DFT results

PET-MAD-S 1.6 (machine-learned potential) run on ZrTi2Nb2N5 [R3m] finished: C44 = 172.7 GPa, Poisson's ratio (Voigt–Reuss–Hill average) = 0.313, isotropic aggregate VP = 7.349 km/s, shear sound speed (polycrystalline) = 3.834 km/s, θD^el = 582.1 K
PET-OMAD-S (machine-learned potential) run on PbSnSTe [R3m] finished: C44 = 41.70 GPa, Poisson's ratio (Voigt–Reuss–Hill average) = 0.289, isotropic aggregate VP = 3.287 km/s, shear sound speed (polycrystalline) = 1.792 km/s, θD^el = 195.3 K
PET-MAD-S 1.6 (machine-learned potential) run on Na2V3S6Te [P-62m] finished: C44 = 10.10 GPa, Poisson's ratio (Voigt–Reuss–Hill average) = 0.296
PET-OMat-S (machine-learned potential) run on TaAl5C4Si2 [P-3m1] finished: C44 = 24.51 GPa